aqueous-phase scission of the gallium–phosphorus bond in Ga(OH)$_2$(H$_2$O)-PH$_2$ (a molecular model for GaP) by the OH⁻ ion, 1 further explicit water, etchant at 1 mol/L, hydrolysis; r2SCAN-D4/SMD//B3LYP-D4 (remark: this method missed its lab check; the metal has fewer neighbors than in many solids, so may react far more easily than its film; the metal may hold too few waters; with so few waters the separated reactants lie too high, so the etchant seems too reactive; ωB97M-V's barriers on metals are below measured ones); free energy of activation ΔG$_{act}$ (25 °C, max. rise from reactants or any prior minimum) 98.6 kJ mol⁻¹; log10 k (Eyring, per bond, k in s⁻¹, 25 °C, 1 M etchant) -4.5
the aqueous cleavage of the Si-N bond of SiF3-NHSiH3 (a cluster model of silicon nitride) by water (helped by ethylenediamine), 3 further explicit waters, etchant at 1 mol/L, associative path; r2SCAN-D4/SMD//B3LYP-D4 (remark: this method missed its lab check; another path, with a much lower barrier, may be taken instead; ωB97M-V's Si-N barriers are far below those from measured etch rates); free energy of activation ΔG$_{act}$ (25 °C, max. rise from reactants or any prior minimum) 41.3 kJ mol⁻¹; log10 k (Eyring, per bond, k in s⁻¹, 25 °C, 1 M etchant) 5.6
the aqueous cleavage of the Si-O bond of SiF3-OSiH3 (a cluster model of SiO2) by H3PO4 with H3O⁺, 3 further explicit waters, etchant at 1 mol/L, its parts already together, associative path; LC-ωPBE-D3(BJ)/SMD//B3LYP-D4 (remark: this method missed its lab check; rough, as its top isn't a saddle); free energy of activation ΔG$_{act}$ (25 °C, max. rise from reactants or any prior minimum) 47.6 kJ mol⁻¹; log10 of the Eyring rate constant per bond (s⁻¹) at 25 °C and 1 M preassociated etchant 4.4
the aqueous cleavage of the Ge-Sn bond of Ge(OH)3-SnH3 (a cluster model of GeSn) by OH⁻, 3 further explicit waters, etchant at 1 mol/L, associative path; LC-ωPBE-D3(BJ)/SMD//B3LYP-D4 (remark: this method missed its lab check); free energy of activation ΔG$_{act}$ (25 °C, max. rise from reactants or any prior minimum) 82.9 kJ mol⁻¹; log10 k (Eyring, per bond, k in s⁻¹, 25 °C, 1 M etchant) -1.7
Si-H bond breaking by aqueous H$_2$F$_3$⁻ etchant on silicon (SiH(SiH$_3$)$_2$-H cluster model), microsolvated by 3 extra waters, 1 mol/L etchant, associative route; LC-ωPBE-D3(BJ)/SMD//B3LYP-D4 (remark: this method missed its lab check); free energy of activation ΔG$_{act}$ (25 °C, max. rise from reactants or any prior minimum) 83.5 kJ mol⁻¹; log10 k (Eyring, per bond, k in s⁻¹, 25 °C, 1 M etchant) -1.8
F⁻ attack on Si(OH)$_3$-CH$_2$SiH$_3$ (a cluster representing SiC or SiCO) with Si–C cleavage in water, microsolvated by 6 extra waters, 1 mol/L etchant, associative route; LC-ωPBE-D3(BJ)/SMD//B3LYP-D4 (remark: this method missed its lab check); free energy of activation ΔG$_{act}$ (25 °C, max. rise from reactants or any prior minimum) 145.8 kJ mol⁻¹; log10 k (Eyring, per bond, k in s⁻¹, 25 °C, 1 M etchant) -12.8
reaction in which H$_2$O$_2$ oxidizes the Si-Si bond of the silicon model cluster SiH$_2$(SiH$_3$)-SiH$_3$ in water, explicit solvation by 3 extra H2O, etchant conc. 1 M, nonconcerted oxidation, alternate mechanism to the lowest found; DLPNO-CCSD(T)/CBS//B3LYP-D4 plus ωB97M-V/SMD solvation (remark: this method missed its lab check); free energy of activation ΔG$_{act}$ (25 °C, max. rise from reactants or any prior minimum) 143.0 kJ mol⁻¹
the aqueous cleavage of the Si-Si bond of SiH(OH)2-SiH3 (a cluster model of silicon) by water, 3 further explicit waters, in pure water, direct path with no adduct; LC-ωPBE-D3(BJ)/SMD//B3LYP-D4 (remark: this method missed its lab check); free energy of activation ΔG$_{act}$ (25 °C, max. rise from reactants or any prior minimum) 110.1 kJ mol⁻¹; decadic logarithm of the Eyring–Polanyi rate per bond in s⁻¹ at 25 °C in neat water -6.5
cleavage of the Si–O bond by H$_2$O$_2$ (O–O bond retained) in water for the Si(OSiH$_3$)$_2$F-OSiH$_3$ cluster model of SiO$_2$, microsolvated by 3 extra waters, 1 mol/L etchant, associative route; r2SCAN-D4/SMD//B3LYP-D4 (remark: this method missed its lab check); free energy of activation ΔG$_{act}$ (25 °C, max. rise from reactants or any prior minimum) 76.7 kJ mol⁻¹; log10 k (Eyring, per bond, k in s⁻¹, 25 °C, 1 M etchant) -0.6
H$_3$O⁺-assisted cleavage of the Sn–O bond by HF in water for the Sn(OH)$_2$F-OSn(OH)$_3$ cluster model of SnO$_2$, pathway with the new ligand coordinating to the metal first, 3 additional explicit waters, preformed etchant complex at 1 mol/L; ωB97M-V/SMD//B3LYP-D4 (remark: this method missed its lab check; the metal has fewer neighbors than in many solids, so may react far more easily than its film; the metal may hold too few waters; ωB97M-V's barriers on metals are below measured ones; forms with a further bridge, which can be much lower, were left out); free energy of activation ΔG$_{act}$ (25 °C, max. rise from reactants or any prior minimum) 65.6 kJ mol⁻¹; log10 of the Eyring rate constant per bond (s⁻¹) at 25 °C and 1 M preassociated etchant 1.3
the aqueous cleavage of the Hf-O bond of Hf(OH)3-OHf(OH)3 (a cluster model of HfO2) by H3PO4, 3 further explicit waters, etchant at 1 mol/L, a path on which the metal first binds the new group; PBE0-D3(BJ)/SMD//B3LYP-D4 (remark: this method missed its lab check; a lower path may exist; the metal has fewer neighbors than in many solids, so may react far more easily than its film; the metal may hold too few waters; ωB97M-V's barriers on metals are below measured ones; forms with a further bridge, which can be much lower, were left out); maximum Gibbs energy rise from the reactants or any on- or off-path minimum to a later transition state at 25 °C 47.3 kJ mol⁻¹; log10 k (Eyring, per bond, k in s⁻¹, 25 °C, 1 M etchant) 4.5
Si–N scission by HF(aq) at Si(OH)$_2$-NH in cyclo-Si(OH)$_2$NH(SiH$_2$NH)$_3$ (Si3N4 cluster model), microsolvated by 3 extra waters, 1 mol/L etchant, associative route; ωB97M-V/SMD//B3LYP-D4 (remark: this method missed its lab check; ωB97M-V's Si-N barriers are far below those from measured etch rates); free energy of activation ΔG$_{act}$ (25 °C, max. rise from reactants or any prior minimum) 45.0 kJ mol⁻¹; log10 k (Eyring, per bond, k in s⁻¹, 25 °C, 1 M etchant) 4.9; dilute-limit log k at 25 °C (k = second-order Eyring rate constant per bond in M⁻¹ s⁻¹) 4.9
the aqueous oxidation of the In-Sb bond of In(OH)2(H2O)-SbH2 (a cluster model of InSb) by H2O2, 3 further explicit waters, etchant at 1 mol/L, multistep oxidation; LC-ωPBE-D3(BJ)/SMD//B3LYP-D4 (remark: this method missed its lab check; the metal has fewer neighbors than in many solids, so may react far more easily than its film; the metal may hold too few waters; ωB97M-V's barriers on metals are below measured ones); free energy of activation ΔG$_{act}$ (25 °C, max. rise from reactants or any prior minimum) 143.9 kJ mol⁻¹; log10 k (Eyring, per bond, k in s⁻¹, 25 °C, 1 M etchant) -12.4
reaction of OH⁻ with the SiGe oxide model cluster GeF$_3$-OSiH$_3$ in water that breaks the Ge–O bond, microsolvated by 3 extra waters, 1 mol/L etchant, associative route; ωB97M-V/C-PCM//B3LYP-D4 (remark: this method missed its lab check; rough, as its top isn't a saddle); free energy of activation ΔG$_{act}$ (25 °C, max. rise from reactants or any prior minimum) 45.5 kJ mol⁻¹; log10 k (Eyring, per bond, k in s⁻¹, 25 °C, 1 M etchant) 4.8
aqueous Si-N bond scission in Si(OH)$_3$-N(SiH$_3$)$_2$ (a cluster representing silicon nitride) by HF in the presence of H$_3$O⁺, with 3 extra water molecules treated explicitly, 1 mol L⁻¹ preassembled etchant, via an associative pathway; LC-ωPBE-D3(BJ)/SMD//B3LYP-D4 (remark: this method missed its lab check; ωB97M-V's Si-N barriers are far below those from measured etch rates); free energy of activation ΔG$_{act}$ (25 °C, max. rise from reactants or any prior minimum) 57.3 kJ mol⁻¹; log10 of the Eyring rate constant per bond (s⁻¹) at 25 °C and 1 M preassociated etchant 2.8
the aqueous cleavage of the Si-Si bond of Si(SiH3)(OH)F-SiH3 (a cluster model of silicon) by HF2⁻, 3 further explicit waters, etchant at 1 mol/L, an alternative to the lowest path found, associative path; LC-ωPBE-D3(BJ)/SMD//B3LYP-D4 (remark: this method missed its lab check); free energy of activation ΔG$_{act}$ (25 °C, max. rise from reactants or any prior minimum) 76.9 kJ mol⁻¹
the aqueous cleavage of the Si-N bond of Si(OH)3-NHSi(OH)3 (a cluster model of silicon nitride) by HF, 3 further explicit waters, etchant at 1 mol/L, associative path; LC-ωPBE-D3(BJ)/SMD//B3LYP-D4 (remark: this method missed its lab check; ωB97M-V's Si-N barriers are far below those from measured etch rates); free energy of activation ΔG$_{act}$ (25 °C, max. rise from reactants or any prior minimum) 45.3 kJ mol⁻¹; log10 k (Eyring, per bond, k in s⁻¹, 25 °C, 1 M etchant) 4.9
the aqueous cleavage of the Si-O bond of Si(OSiH3)(OH)2-OSiH3 (a cluster model of SiO2) by HF, no further explicit waters, etchant at 1 mol/L, an alternative to the lowest path found, associative path; ωB97M-V/SMD//B3LYP-D4 (remark: this method missed its lab check); free energy of activation ΔG$_{act}$ (25 °C, max. rise from reactants or any prior minimum) 98.6 kJ mol⁻¹
the aqueous cleavage of the Si-Si bond of Si(SiH3)F2-SiH3 (a cluster model of silicon) by HF with H3O⁺, 3 further explicit waters, etchant at 1 mol/L, its parts already together, associative path; ωB97M-V/C-PCM//B3LYP-D4 (remark: this method missed its lab check); free energy of activation ΔG$_{act}$ (25 °C, max. rise from reactants or any prior minimum) 141.4 kJ mol⁻¹; log10 of the Eyring rate constant per bond (s⁻¹) at 25 °C and 1 M preassociated etchant -12.0
the aqueous cleavage of the Si-O bond of Si(OH)2F-OSiH3 (a cluster model of SiO2) by two HF, 3 further explicit waters, etchant at 1 mol/L, its parts already together, associative path; DLPNO-CCSD(T)/CBS//B3LYP-D4 plus ωB97M-V/SMD solvation (remark: this method missed its lab check); free energy of activation ΔG$_{act}$ (25 °C, max. rise from reactants or any prior minimum) 55.7 kJ mol⁻¹; log10 of the Eyring rate constant per bond (s⁻¹) at 25 °C and 1 M preassociated etchant 3.0
aqueous oxidation of the Si-Si bond of SiH3-SiH3 (a cluster model of silicon) by HO2⁻, 3 extra explicit H2O, [etchant] = 1 M, multistep oxidation pathway; r2SCAN-D4/SMD//B3LYP-D4 (remark: this method missed its lab check); free energy of activation ΔG$_{act}$ (25 °C, max. rise from reactants or any prior minimum) 31.7 kJ mol⁻¹; log10 k (Eyring, per bond, k in s⁻¹, 25 °C, 1 M etchant) 7.2
Si(OSiH$_3$)$_2$(OH)–OSiH$_3$ + H2O (aqueous Si–O cleavage assisted by H$_2$SO$_4$, SiO$_2$ cluster model), with 3 extra water molecules treated explicitly, 1 mol L⁻¹ preassembled etchant, via an associative pathway; r2SCAN-D4/SMD//B3LYP-D4 (remark: this method missed its lab check); free energy of activation ΔG$_{act}$ (25 °C, max. rise from reactants or any prior minimum) 73.3 kJ mol⁻¹; log10 of the Eyring rate constant per bond (s⁻¹) at 25 °C and 1 M preassociated etchant 0.0
F⁻-induced Y–O bond scission in the Y$_2$O$_3$ model cluster Y(OH)$_2$(H$_2$O)-OY(OH)$_2$(H$_2$O) in water, 1 M etchant, 3 more waters treated explicitly, bond from the metal to the incoming group forms first; PBE0-D3(BJ)/SMD//B3LYP-D4 (remark: this method missed its lab check; the metal has fewer neighbors than in many solids, so may react far more easily than its film; the metal may hold too few waters; ωB97M-V's barriers on metals are below measured ones; forms with a further bridge, which can be much lower, were left out); free energy of activation ΔG$_{act}$ (25 °C, max. rise from reactants or any prior minimum) 54.2 kJ mol⁻¹; log10 k (Eyring, per bond, k in s⁻¹, 25 °C, 1 M etchant) 3.3
aqueous cleavage of the Si-O bond of Si(OH)2-O in the ring Si(OH)2O(Si(OH)2O)2 (a cluster model of strained SiO2) by HF2⁻, microsolvated by 3 extra waters, 1 mol/L etchant, associative route, not the most favorable path found; PBE0-D3(BJ)/SMD//B3LYP-D4 (remark: this method missed its lab check; a structure keeps a stray imaginary mode); free energy of activation ΔG$_{act}$ (25 °C, max. rise from reactants or any prior minimum) 57.2 kJ mol⁻¹
aqueous-phase reaction of HF plus H$_3$O⁺ with the aluminum silicate model cluster Al(OH)$_2$(H$_2$O)–OSi(OH)$_3$ that breaks the Al–O bond, pathway with the new ligand coordinating to the metal first, 3 additional explicit waters, preformed etchant complex at 1 mol/L; ωB97M-V/C-PCM//B3LYP-D4 (remark: this method missed its lab check; the metal has fewer neighbors than in many solids, so may react far more easily than its film; the metal may hold too few waters; ωB97M-V's barriers on metals are below measured ones; forms with a further bridge, which can be much lower, were left out); free energy of activation ΔG$_{act}$ (25 °C, max. rise from reactants or any prior minimum) 91.1 kJ mol⁻¹; log10 of the Eyring rate constant per bond (s⁻¹) at 25 °C and 1 M preassociated etchant -3.2
Sc–O bond cleavage in Sc(OH)$_2$(H$_2$O)-OSc(OH)$_2$(H$_2$O) (a cluster model of Sc$_2$O$_3$) by HCl in aqueous solution, pathway with the new ligand coordinating to the metal first, 3 additional explicit waters, preformed etchant complex at 1 mol/L; r2SCAN-D4/SMD//B3LYP-D4 (remark: this method missed its lab check; the metal has fewer neighbors than in many solids, so may react far more easily than its film; the metal may hold too few waters; ωB97M-V's barriers on metals are below measured ones; forms with a further bridge, which can be much lower, were left out); free energy of activation ΔG$_{act}$ (25 °C, max. rise from reactants or any prior minimum) 58.4 kJ mol⁻¹; log10 of the Eyring rate constant per bond (s⁻¹) at 25 °C and 1 M preassociated etchant 2.6
the aqueous cleavage of the Si-O bond of SiF3-OPO(OH)2 (a cluster model of phosphosilicate glass) by OH⁻, 3 further explicit waters, etchant at 1 mol/L, an alternative to the lowest path found, associative path; ωB97M-V/C-PCM//B3LYP-D4 (remark: this method missed its lab check); free energy of activation ΔG$_{act}$ (25 °C, max. rise from reactants or any prior minimum) 28.1 kJ mol⁻¹
Si–O bond cleavage in Si(CH$_3$)$_3$-OSi(CH$_3$)$_3$ via acid hydrolysis with H$_3$O⁺ in water, microsolvated by 3 additional H2O, c(etchant) = 1 mol/L, direct path without an adduct; ωB97M-V/C-PCM//B3LYP-D4 (remark: this method missed its lab check; a structure keeps a stray imaginary mode; probably too high, as the hydronium must stay beside the bond); free energy of activation ΔG$_{act}$ (25 °C, max. rise from reactants or any prior minimum) 87.1 kJ mol⁻¹; log10 k (Eyring, per bond, k in s⁻¹, 25 °C, 1 M etchant) -2.5
aqueous cleavage of the Si-Si bond of SiH(OSiH3)2-SiH3 (a cluster model of silicon's native oxide) by water, extra explicit H2O: 3, medium: pure water, mechanism: associative; PBE0-D3(BJ)/SMD//B3LYP-D4 (remark: this method missed its lab check); free energy of activation ΔG$_{act}$ (25 °C, max. rise from reactants or any prior minimum) 98.1 kJ mol⁻¹; decadic logarithm of the Eyring–Polanyi rate per bond in s⁻¹ at 25 °C in neat water -4.4
silicon–bromine bond cleavage by HF in aqueous media on a halogen-etched silicon surface modeled as a Si(SiH$_3$)$_3$–Br cluster, microsolvated by 3 extra waters, 1 mol/L etchant, associative route; ωB97M-V/SMD//B3LYP-D4 (remark: this method missed its lab check; rough, as its top isn't a saddle); free energy of activation ΔG$_{act}$ (25 °C, max. rise from reactants or any prior minimum) 40.3 kJ mol⁻¹; log10 k (Eyring, per bond, k in s⁻¹, 25 °C, 1 M etchant) 5.7; dilute-limit log k at 25 °C (k = second-order Eyring rate constant per bond in M⁻¹ s⁻¹) 6.2
reaction in which HO$_2$⁻ in water oxidizes the silicon–silicon bond of the Si model cluster SiH$_2$(OH)-SiF$_3$, 3 extra explicit H2O, [etchant] = 1 M, multistep oxidation pathway; DLPNO-CCSD(T)/CBS//B3LYP-D4 plus ωB97M-V/SMD solvation (remark: this method missed its lab check); free energy of activation ΔG$_{act}$ (25 °C, max. rise from reactants or any prior minimum) 27.6 kJ mol⁻¹; log10 k (Eyring, per bond, k in s⁻¹, 25 °C, 1 M etchant) 8.0
aqueous reaction of H$_3$PO$_4$ with Si(NHSiH$_3$)(NH$_2$)$_2$–NHSiH$_3$ (a molecular model of silicon nitride) to cleave the Si–N linkage, microsolvated by 3 extra waters, 1 mol/L etchant, associative route; PBE0-D3(BJ)/SMD//B3LYP-D4 (remark: this method missed its lab check; probably overstates the barrier, as another protonated group would leave first; ωB97M-V's Si-N barriers are far below those from measured etch rates); maximum Gibbs energy rise from the reactants or any on- or off-path minimum to a later transition state at 25 °C 43.5 kJ mol⁻¹; log10 k (Eyring, per bond, k in s⁻¹, 25 °C, 1 M etchant) 5.2